tetragonal Ti4CuAl5 (P4/mmm) was studied in HSE06, where its D(E) averaged from about 0.2 eV below to about 0.2 eV above E_F equals 0.410 states/eV per atom.
tetragonal Mg4CuGa (I422) (at 2 GPa) was studied in HSE06, where its D(E) averaged from about 0.2 eV below to about 0.2 eV above E_F equals 0.318 states/eV per atom.
trigonal Ta3Cr2Mo4 (P-3m1) (+2.25% uniaxial strain along [1-100]) was studied in HSE06, where its D(E) averaged from about 0.2 eV below to about 0.2 eV above E_F equals 0.476 states/eV per atom, its E_strain equals 4.123 meV per atom and its uniaxial normal stress (compression negative) equals 2.768 GPa.
Within r2SCAN, hexagonal La6CoSn2 (P-62m) (-0.75% biaxial strain in the (0001) plane) is found to have a D(E) averaged from about 0.2 eV below to about 0.2 eV above E_F of 1.254 states/eV per atom, an E_strain of 0.819 meV per atom and a half-trace of the in-plane stress tensor (compression negative) of -0.555 GPa.
Within MS2, cubic Cs2RbRhO6 (Fm-3m) is found to have a D(E) averaged from about 0.2 eV below to about 0.2 eV above E_F of 1.291 states/eV per atom.
Within WC, rhombohedral Ni3AgCu2Au2 (R3m) is found to have a D(E) averaged from about 0.2 eV below to about 0.2 eV above E_F of 0.854 states/eV per atom.
monoclinic Pt3Ag2Cu2 (C2/m) (on the lattice of Co3Ag2Cu2) was studied in LDA, where its D(E) averaged from about 0.2 eV below to about 0.2 eV above E_F equals 0.487 states/eV per atom.
Co3Pd4Ni (Pmm2) (-1% uniaxial strain along [010]) was studied in HSE12s, where its D(E) averaged from about 0.2 eV below to about 0.2 eV above E_F equals 0.327 states/eV per atom, its spin polarization near the Fermi level equals -37.90 % and its largest atomic spin magnetic moment equals 2.652 μB.
Within PBEsol, tetragonal LaMnSb2 (P4/nmm) is found to have a D(E) averaged from about 0.2 eV below to about 0.2 eV above E_F of 0.983 states/eV per atom and a largest atomic spin magnetic moment of 3.283 μB.
cubic BaPbSnBiO6 (F-43m) was studied in rSCAN, where its D(E) averaged from about 0.2 eV below to about 0.2 eV above E_F equals 0.110 states/eV per atom.
rhombohedral NbMo6 (R-3m) (+2.4% biaxial strain in the (0001) plane) was studied in PBEsol, where its D(E) averaged from about 0.2 eV below to about 0.2 eV above E_F equals 0.543 states/eV per atom, its E_strain equals 21.08 meV per atom and its half-trace of the in-plane stress tensor (compression negative) equals 9.194 GPa.
Within PBEsol, tetragonal MnPt7 (I4/mmm) is found to have a D(E) averaged from about 0.2 eV below to about 0.2 eV above E_F of 1.136 states/eV per atom, a spin polarization near the Fermi level of 22.99 % and a largest atomic spin magnetic moment of 3.640 μB.
Within r2SCAN, monoclinic AgHfNbC (P2/m) is found to have a D(E) averaged from about 0.2 eV below to about 0.2 eV above E_F of 0.274 states/eV per atom, an arithmetic mean of the Voigt and Reuss shear moduli of 89.16 GPa, a Young's modulus (Voigt–Reuss–Hill average) of 222.9 GPa, a Poisson's ratio (Voigt–Reuss–Hill average) of 0.250, an isotropic aggregate V_P of 5.121 km/s and a transverse sound velocity v_t of the polycrystalline aggregate of 2.955 km/s.
Within PBEsol, Ca4AgSnN2 (Amm2) (+2.4% uniaxial strain along [001]) is found to have a D(E) averaged from about 0.2 eV below to about 0.2 eV above E_F of 0.301 states/eV per atom, an E_strain of 2.199 meV per atom and a uniaxial normal stress (compression negative) of 1.437 GPa.
AgMn2SbTe4 (I-42m) (on the lattice of AgCu2SbTe4) was studied in r2SCAN, where its D(E) averaged from about 0.2 eV below to about 0.2 eV above E_F equals 0.247 states/eV per atom, its spin polarization near the Fermi level equals -8.54 % and its largest atomic spin magnetic moment equals 4.322 μB.
tetragonal U2Ir2In (P4/mbm) was studied in r2SCAN, where its D(E) averaged from about 0.2 eV below to about 0.2 eV above E_F equals 1.215 states/eV per atom, its spin polarization near the Fermi level equals 50.21 % and its largest atomic spin magnetic moment equals 1.799 μB.